According to DFT-PBE, RuB4 in Pnnm (-1.2% uniaxial strain along [100]) has an average volume per atom of 8.2 Å³/atom.
According to SevenNet-l3i5 (machine-learned potential), ordered Hf0.5Zr0.5N in #123 ((001) plane strained biaxially by +3%) has an average volume per atom of 12.5 Å³/atom.
According to DFT-r2SCAN, Al4 As1 N2 Sb1 in #111 has a crystallographic density D_x of 4.163 g/cm³, a mean nearest-neighbour (NN) spacing of 2.101 Å, a lattice parameter a of 4.784 Å, a unit-cell edge length c of 5.796 Å and an average N-site bond length (4 nearest neighbors) of 1.919 Å.
At the GLLB-SC level, ordered In0.8Al0.2P in #44 shows an effective mass of electrons of 0.11 mₑ.
According to HSE06@PBE, Al2Te3 in R3 (+1.5% shear strain between [1-100] and [0001]) has a calculated band gap E_g of 1.30 eV. In the lab, unstrained Al2Te3 (phase not stated) shows a band gap of 2.5 eV.
At the DFT-PBE level, β-MoSi2 ((0001) plane strained biaxially by +3%) shows a min. optical phonon freq. at Γ (imag. as negative) of 185.0 cm⁻¹.
According to DFT-PBEsol, Ba2HfTiO6 in Fm-3m has a min. optical phonon freq. at Γ (imag. as negative) of 122.6 cm⁻¹, a mean high-frequency relative permittivity of 5.566, a directionally averaged long-wavelength refractive index of 2.359 and a birefringence Δn (n_e − n_o) of 0.000.
According to MACE-MPA-0 (machine-learned potential), γ′-Ni3Al in #221 (under uniaxial strain of +0.8% in the [001] direction) has an average volume per atom of 11.3 Å³/atom.